First-principles data

rev-vdW-DF2 run on SiHCl3* → SiCl3* + H* on Cl-precovered, Si-terminated TaSi2(10-12) (7.9 Cl/nm²), surface cell area 1.53 nm² (remark: the surface itself rearranges; counts from the reactant's rearranged layer; the top may be too high, as its layer is in a higher form than the reactant's; may include a further rebuilding of the surface) finished: breaking Si-H bond distance at the TS = 1.66 Å, TS imaginary mode frequency with a frozen slab (absolute value) = 290 cm⁻¹, Bader charge on the adsorbate in the transition state (net) = -0.22 e, ZPVE correction to the forward barrier height = -0.10 eV